Calculated properties

formula, symmetry, case, functional, result
Zr2MoRh, No. 225, -, r2SCAN meta-GGA, "density of states within about 0.2 eV of the Fermi level 0.756 states/eV per atom; mean Fermi velocity 4.271 10⁵ m/s; Drude plasma energy (mean over directions) 5.339 eV; resistivity times mean free path, ρλ (mean over directions) 10.12 10⁻¹⁶ Ω m²"
Hf3Ge3N8, R-3m, -3% biaxial strain in the (11-20) plane, OFR2, "energy relative to the unstrained cell 25.30 meV/atom; mean in-plane stress, positive in tension -10.92 GPa"